Calculated properties

When a C atom (in C9H17HfN2O3; bonded to H and 2 C; C-C 1.34 to 1.48 Å) of the adsorbed product of the step O-Hf(C5H5)(NMe2)2* + O3 → O-Hf(NMe2)2(C5H5O3)* (earlier: HfCp(NMe2)3 binds at O-H and loses NMe2 as HNMe2) on α-cristobalite SiO₂(101) slab with single (Q3) silanols at a coverage of 4.9 nm⁻² (coverage 0.61 × 10¹⁴ cm⁻²) is calculated with PBEsol ΔSCF on r2SCAN+rVV10 geometries (remark: its lab check passed, but had no case like this; the product may have lower forms), the carbon 1s ionisation energy referred to the adsorbate-free surface's vacuum level after calibration against a single measured line is 290.06 eV. We ran HSE06 ΔSCF on r2SCAN+rVV10 geometries on a C atom (bonded to O and 2 C, and to O of the surface) of intact adsorbed hexafluoroacetylacetone (enol) on bare monoclinic HfO2(-111) (coverage 0.76 per nm²) (remark: its lab check passed, but had no case like this; at best metastable, as a reacted form is lower) and found that its carbon 1s ionisation energy referred to the adsorbate-free surface's vacuum level after calibration against a single measured line is 294.45 eV. When a C atom (in C7H9; bonded to 3 H and C) of the adsorbed product of the step Ru(EtCp)2 → Ru(EtCp)* + EtCp* on Ru(0001)-p(2×2)-O (θ = 1/4, hcp sites) (coverage 0.99 × 10¹⁴ cm⁻²) is calculated with RPBE ΔSCF on r2SCAN+rVV10 geometries (remark: its lab check passed, but had no case like this; the product may have lower forms; the hole is probably overscreened in this small cell), the C 1s XPS peak position on a Fermi-referenced binding-energy scale calibrated with one measured line is 285.34 eV.